Computed values

ZrTiZnGa in I-4m2
functional: PET-MAD-S 1.6 (machine-learned potential)
Voigt–Reuss–Hill shear modulus: 53.92 GPa
modulus of elasticity (Hill average): 138.2 GPa
elastic modulus C11: 166.6 GPa
elastic modulus C12: 65.52 GPa
elastic modulus C13: 78.66 GPa
elastic modulus C33: 170.1 GPa

magnesium zirconium oxide Mg2ZrO4 in No. 12
functional: r2SCAN meta-GGA
O–neighbour distance averaged over the 4 closest atoms: 2.077 Å